1. CaAl$_{3}$(NO$_{2}$)F$_{12}$ (R$\bar{3}$m): r2SCAN+rVV10 volume 14.1 Å³ per atom